Computed values

We ran transition-state theory on rev-vdW-DF2//r²SCAN+rVV10 on the reaction N-H* + MoOF4 → N-MoOF3* + HF on amorphous Si3N4 with surface densities of 4.3 NH2 and 4.3 NH per nm² (A = 1.16 nm², P = 10 Pa) (remark: this method missed its lab check on sticking probabilities; an electron probably moves on adsorption; its edge-sharing tetrahedra may be unusually reactive; one patch of a glass that a learned potential made; the slab has a lower form; with estimated vibrations) and found that its log10 of the net rate per site in s⁻¹, ignoring competing reactions (150 °C) is 4.2, its log10 of the net rate per site in s⁻¹, ignoring competing reactions (250 °C) is 4.2, its log10 of the net rate per site in s⁻¹, ignoring competing reactions (350 °C) is 4.1 and its log10 of the net rate per site in s⁻¹, ignoring competing reactions (450 °C) is 4.0.

We ran transition-state theory on optB88-vdW//r²SCAN+rVV10 on MoCl5 adsorbed on a full inhibitor layer of (dimethylamino)trimethylsilane (bound by SiMe3(NMe2) + H* → SiC3H9* + C2H7N; 2.5 per nm²), less one molecule per cell, on a-Si2N2O surface with 1.7 NH2 nm⁻², 3.4 OH nm⁻² and 3.4 NH nm⁻² (A = 1.18 nm², P = 10 Pa) (remark: not checked against measurements; one patch of a glass that a learned potential made; the slab has a lower form; with estimated vibrations) and found that its log10 of the equilibrium fractional coverage by the intact molecule, ignoring reactions (400 °C) is -6.8.

When Ce-doped polar orthorhombic Hf0.25Zr0.75O2 (Pca2₁) with Ce on 6.25% of cation sites (zero stress, one Zr23Hf7Ce2O64 special quasirandom structure (SQS)) is calculated with DFT-HSE06, the mean static permittivity (at fixed strain) is 25.0, the static permittivity along the long axis a (at fixed strain) is 21.3, the static permittivity along b (at fixed strain) is 26.8 and the static permittivity along the polar axis c (at fixed strain) is 27.1.

We ran HSE06 at r²SCAN's lattice on C_O-Hf_Al in α-Al2O3 (R-3c) (charge -1, C1 symmetry, local vibrational mode: the highest of 2) (remark: its lab check passed, but had no case like this) and found that its harmonic wavenumber is 1061 cm-1.